Computed values

formula, symmetry, case, theory, remark, total magnetic moment per atom [Bohr magnetons per atom]
MnIn, P6/mmm, -2% uniaxial strain along [11-20], MS1, -, 1.83
MnN, "P-62m, no. 189", -, TPSS, -, 1.15
MnCo2Ga3, P4/mmm, -1.2% biaxial strain in the (110) plane, r2SCAN+rVV10, -, 0.42
Re2SSeTe2, R3m, -, TASK, -, 0.33
FePdRhGe, F-43m, -, MS-PBEl, -, 0.85
FeCo4Mn, P6/mmm, -, DFT (LDA), doubtful, 0.56
FePtF6, "R-3, no. 148", at the lattice parameters of CuPtF6, DFT-HSE06, -, 0.50
Mn2AlIn, P4/mmm, -, DFT-r2SCAN, -, 1.71